BaAuF6 [P-1] by hybrid DFT (HSE06) => sizes of the largest moments within atomic spheres (Au) 0.41 μB, sizes of the largest moments within atomic spheres (F) 0.21 μB
V10Ge6C [P-31m] by DFT (r2SCAN) => net magnetic moment 0.07 μB/atom
Cs₂Co(CO₃)₂ [C2/m, no. 12] by r²SCAN+U+rVV10 => net magnetic moment 0.00 μB/atom
Y2MgMnO6 [C2/m] by r²SCAN+U => mean Bader basin volume (Y) 12.5 Å³, mean Bader basin volume (Mg) 4.2 Å³, mean Bader basin volume (Mn) 6.4 Å³, mean Bader basin volume (O) 12.2 Å³
Hf₂CuAuGa₂ [P3m1, no. 156] by DFT (r2SCAN) => formation energy -0.51 eV/atom
Nb₂WCr [P4/mmm, no. 123] by DFT (r2SCAN) => absorption of a small sphere in water (400 to 700 nm) 10 μm²/μm³, absorption of a small sphere in water (700 to 1350 nm) 4.5 μm²/μm³
Rb₃Ac₃PuS₈ [R3̄m, no. 166] by r²SCAN+rVV10 => electrons per atom (filled shells, Pu 5f) 5.0, band centre from the valence band top (filled shells, Pu 5f) -1.16 eV, electrons per atom (filled shells, S 3p) 4.7, band centre from the valence band top (filled shells, S 3p) -1.44 eV
Sc₆SiP₂Te₃ [C2/m, no. 12] by DFT (r2SCAN) => nearest neighbours (Sc–P) 2.64 Å, nearest neighbours (Sc–Si) 2.68 Å, nearest neighbours (Sc–Te) 2.96 Å